{"formula": "Sn2Pt3S3Se7", "sg": "P3m1", "case": "neutral Pt vacancy (site 1 of 3), 45-atom cell, from the pure elements", "xc": "optB88-vdW", "remark": "doubtful: it includes the strain energy of another functional's geometry", "E_form [eV]": 3.6}
{"formula": "Hg4SiGe3S4", "sg": "Cm", "xc": "PBEsol", "average distance between Si and its 3 nearest neighbours [Å]": 2.309}
{"formula": "cadmium gallate (CdGa2O4)", "sg": "P-42m", "case": "Zn_Ga, substitution level 1/8", "xc": "r2SCAN", "substitution energy [eV]": 3.4}
{"formula": "In3Ga2Te5", "sg": "I4/mmm", "case": "(100) facet, thickness t = 8.6 Å", "xc": "HSE12", "remark": "doubtful: it includes the strain energy of another functional's geometry", "E_surf [J/m2]": 0.2}
{"formula": "LaScNiP2", "sg": "P6_3mc", "case": "(10-10) facet, thickness t = 13.8 Å", "xc": "PBEsol", "DOS near EF (about ±0.2 eV) [states/eV per atom]": 0.477}
{"formula": "MgRuRhSi", "sg": "F-43m", "case": "(110) facet, thickness t = 8.4 Å", "xc": "r2SCAN", "E_vac − EF [eV]": 4.3}
{"formula": "SrRu2O6", "sg": "P6_3/mcm", "case": "(10-11) facet, thickness t = 8.3 Å", "xc": "PBEsol", "E_surf [J/m2]": 0.9}
{"formula": "MgGa5", "sg": "R32", "case": "neutral V_Mg, calculated in a cell of 24 atoms", "xc": "PBEsol", "average nearest-neighbor outward relaxation at the defect site [Å]": -0.090, "maximum host-atom displacement [Å]": 0.121}
{"formula": "Cd5SeTe4", "sg": "I-4m2", "case": "Bi_Te (site 2 of 2), substitution level 1/12", "xc": "WC", "remark": "doubtful: it includes the strain energy of another functional's geometry", "substitution energy [eV]": 1.9}
{"formula": "Ni8Ga2Sb", "case": "(001)-cut slab, thickness ≈ 11 Å, indices referred to the ordered cell, Co substituted for the outermost Ni", "xc": "r2SCAN", "DOS near EF (about ±0.2 eV) [states/eV per atom]": 0.725, "spin polarization near EF [%]": -20.61, "maximum site-projected spin moment [Bohr magnetons]": 1.989}
{"formula": "TbTlSe2", "sg": "R-3m", "case": "(11-20) facet, thickness t = 4.1 Å", "xc": "PBEsol", "DOS near EF (about ±0.2 eV) [states/eV per atom]": 1.823, "spin polarization near EF [%]": -100, "maximum site-projected spin moment [Bohr magnetons]": 5.860}
{"formula": "K2LaO6At", "sg": "Fm-3m", "xc": "HSE06", "calculated gap between the highest occupied and lowest unoccupied levels [eV]": 2.546}